When a shorted capacitor of wurtzite AlN (0001) between Pt(111) electrodes (8 cation planes thick, fcc Pt strained to fit the film, abrupt single-domain model, with 1/3 N removed for each outermost cation at its top interface) is calculated with LDA on r2SCAN+rVV10 geometries (remark: not checked against measurements; an electrode reconstructed; such voltages were far off in lab checks, mostly with the wrong sign), the built-in bias from the top-minus-bottom electron barrier difference at zero electric displacement is -1.21 V. When the TiN/o-Hf0.5Zr0.5O2/TiN stack in short circuit ((001)-oriented Pca2_1 film, Ti-terminated (111) electrodes) (8 cation planes thick, ordered alloy, rock-salt TiN strained to fit the film, abrupt single-domain model, polarization counted from cubic fluorite, with Nb in place of all the outermost cations and 1/2 O added for each outermost cation at its top interface) is calculated with TASK on r2SCAN+rVV10 geometries (remark: not checked against measurements; such voltages were far off in lab checks, mostly with the wrong sign), the built-in bias from the top-minus-bottom electron barrier difference at zero electric displacement is 1.02 V. We ran TASK on r2SCAN+rVV10 geometries on the short-circuited Ru(0001)/Pca2_1-Hf0.5Zr0.5O2(111)/Ru(0001) heterostructure (6 cation planes thick, ordered alloy, hcp Ru strained to fit the film, abrupt single-domain model, polarization counted from cubic fluorite, with Pt in place of the metal of the electrode's first plane at its top interface) (remark: not checked against measurements; such voltages were far off in lab checks, mostly with the wrong sign) and found that its built-in bias from the top-minus-bottom electron barrier difference at zero electric displacement is 0.33 V. When a shorted capacitor of polar (Pca21) Hf0.5Zr0.5O2 (111) between Ir(111) electrodes (6 cation planes thick, ordered alloy, fcc Ir strained to fit the film, abrupt single-domain model, polarization counted from cubic fluorite, with 1/2 O removed and 1/2 N added for each outermost cation at its top interface) is calculated with r2SCAN+rVV10 (remark: not checked against measurements; such voltages were far off in lab checks, mostly with the wrong sign), the built-in bias from the top-minus-bottom electron barrier difference at zero electric displacement is -0.33 V. When the RuO2/o-Hf0.5Zr0.5O2/RuO2 stack in short circuit ((001)-oriented Pca2_1 film, O-terminated (100) electrodes) (8 cation planes thick, ordered alloy, rutile RuO2 strained to fit the film, abrupt single-domain model, polarization counted from cubic fluorite, with 1 O added for each outermost cation at its top interface) is calculated with TASK on r2SCAN+rVV10 geometries (remark: not checked against measurements; carriers spilled into the film in r2SCAN+rVV10, so barriers and fields reflect a pinned band edge, not the interface; sensitive to spin; such voltages were far off in lab checks, mostly with the wrong sign), the built-in bias from the top-minus-bottom electron barrier difference at zero electric displacement is 1.90 V.